First-principles data

## α-quartz SiO2(10-10) with 7.6 vicinal silanols per nm², ordered monolayer of the silanetriol C12H28O3Si (O-H* + R-Si(OH)3 → O-Si(OH)2R* + H2O, R = dodecyl), 3.82 molecules per nm², 1 per cell
rev-vdW-DF2 results
remark: this kind of calculation missed its lab check; such tilts were far too large; the silanes aren't cross-linked
angle between the chain axis and the surface normal: 48 degrees

## a shorted capacitor of polar (Pca21) Hf0.5Zr0.5O2 (001) between W(110) electrodes, 8 cation planes thick, ordered alloy, bcc W strained to fit the film, abrupt single-domain model, polarization counted from cubic fluorite, with Ti in place of all the outermost cations at its top interface, polarized toward the top interface
PBEsol on r2SCAN+rVV10 geometries results
remark: not checked against measurements
top-interface n-type SBH change from its stoichiometric value: 0.12 eV

## HfSiO4 in I41/amd, N on O's site next to P on Si's site, in its lowest form at each charge
HSE results
remark: not checked against measurements
donor level (+1/0) above E_v: 1.70 eV
dε(+1/0)/dP, referenced to the VBM: -6 meV/GPa
pressure coefficient of the energy separation from the (+1/0) level up to the CBM: 31 meV/GPa

## Ir_n (n = 2) on a fluorinated α-Al2O3(0001) slab with 15.3 bridging F per nm², unreacted on the surface
HSE06+D3(BJ)//r2SCAN+rVV10 results
remark: the same calculation in r2SCAN+rVV10 missed its lab check
heaped or upright minus flat-lying energy difference: -0.06 eV

## a-In-Zn-O (cation ratio In:Zn = 1:1), O atom (bonded to 3 In and 1 Zn; 3.04 Å from the defect) at an O vacancy holding two H (charge 0; as two H on metals; the missing O was bonded to 2 In and 2 Zn; nearest metals Zn at 2.0 Å, In at 2.1 Å, Zn at 2.5 Å, In at 2.7 Å and In at 3.4 Å)
r²SCAN results
remark: such values missed their lab check; a learned potential made the glass; the structure isn't a minimum in HSE06
NQCC C_Q for ¹⁷O: -2.05 MHz
EFG asymmetry parameter η: 0.45

## germanium(IV) nitride in P63/m, β-Si3N4 structure, uniaxial tensile stress along [0001]
r²SCAN results
transverse strain perpendicular to the loading direction and to [2-1-10] at 1% tensile strain: -0.2 %
transverse strain perpendicular to the loading direction and to [2-1-10] at 2.5% tensile strain: -0.5 %
transverse strain perpendicular to the loading direction and to [2-1-10] at 5% tensile strain: -1.0 %
transverse strain perpendicular to the loading direction and to [2-1-10] at 7.5% tensile strain: -1.5 %
transverse strain perpendicular to the loading direction and to [2-1-10] at 10% tensile strain: -2.0 %
transverse strain perpendicular to the loading direction and to [2-1-10] at 12.5% tensile strain: -2.6 %

## aqueous cleavage of the Ge-Si bond of Ge(OH)2-Si on an edge of a ten-atom cage cut from silicon and capped with H, as on a (100) face, with Si elsewhere (a cluster model of SiGe) by F⁻, plus 3 explicit H2O, etchant conc. 1 M, proceeding associatively
B3LYP-D4/C-PCM results
remark: this method missed its lab check; ωB97M-V's barriers for Ge and SiGe are far above those from measured etch rates
Gibbs free energy rise ΔG (25 °C, between the two barrier-defining points of ωB97M-V): 126.6 kJ/mol

## H/Si(110) (H-capped everywhere but the reacting site), band of the symmetric Ge-H stretch of GeH3 bonded to Ge (mixed with the symmetric Ge-H stretch of GeH3 bonded to Si; one mode per cell) at the reacting site after the step Ge2H6(g) → GeH3* + GeH3* (at two bonded surface atoms (bare Si and bare Ge)), 1.3 nm² supercell
r2SCAN+rVV10 results
remark: not checked against measurements; the product may have lower forms
infrared intensity per cell for polarization perpendicular to the surface: 63 km/mol